DFT results

EuIrGa3 (I4mm); DFT (r2SCAN); K_0 84 GPa
Mg₃Ta₆O₁₁ (P3̄m1); DFT (r2SCAN); K_0 204 GPa